GGA-PBEsol predicts that niobium subcarbide (P-3m1) has a density of states N(E) averaged over approximately EF ± 0.2 eV of 0.472 states/eV per atom.